DFT results

| compound | symmetry | method | result |
|---|---|---|---|
| ordered MoSe1.5S0.5 | P3m1 | HSE | computed smallest direct band-gap energy Eg,dir 1.48 eV |
| MgSO4 | I4_1/amd | r²SCAN | total magnetic moment per atom 0.00 μ_B/atom |